Crystal, Case, Functional, Remark, qTS(S) of the reacting atom (Bader) [e], qTS(F) of the reacting atom (Bader) [e]
(110)-oriented InP with a clean surface, "etch step SF4(g) → 2 F (each on 1 In) + SF2 (on 1 P) (SF4 breaking its S-F bond), 1.47 nm² cell", r²SCAN+rVV10, the saddle may be that of another motion, 2.05, -0.71